{"compound": "TmMn6Ge6", "space_group": "P6/mmm", "method": "r2SCAN meta-GGA", "electrons per atom (filled shells, Ge 4p)": 2.9, "band centre from the Fermi level (filled shells, Ge 4p) [eV]": -3.57}